Simulation summary

thermal ALD of Rh on Rh(111) from [RhCl(PF3)2]2, then H2O, doses: 10 Pa for 2 s then 100 Pa for 10 s, with 5 s purges by a mean-field microkinetic model on RPBE//rev-vdW-DF2 (worse than guessing on published processes) (remark: this model missed its lab check; unlimited, CVD-like growth from an endless supply of gas; not yet steady) → net number of Rh atoms deposited per unit area per cycle at 300 °C 0.52 atoms/nm²